Q: What does r2SCAN on HSE06 geometries give for rhodium incorporated on the indium sublattice (Rh(In)) in bixbyite indium oxide (charge +2, spin 1, on the In site with 6 O at a mean 2.18 Å, about Ci symmetry, nucleus: In with 6 O at 2.10 to 2.27 Å, 3.87 Å from the atom with the most spin, mean of 2 alike) (remark: the isotropic part lacks core polarization)?
A: The isotropic ¹¹⁵In hyperfine coupling a is -19.5 MHz and the axial ¹¹⁵In hyperfine coupling b (A∥ = a + 2b) is 1.10 MHz.